Simulation summary

compound, symmetry, case, theory, remark, isotropic hyperfine coupling constant of ⁶⁷Zn [MHz], ⁶⁷Zn anisotropic hyperfine constant b (A∥ = a + 2b) [MHz]
wurtzite ZnO, P63mc, "Na on Zn's site next to S on O's site, charge 0, spin 1/2, about C3v symmetry, nucleus: Zn with 4 O at 1.94 to 2.01 Å, 5.04 Å from the atom with the most spin, mean of 3 alike", DD-PBE0 on HSE06 geometries, this charge is never the stable one; the isotropic part lacks core polarization, -2.69, 0.40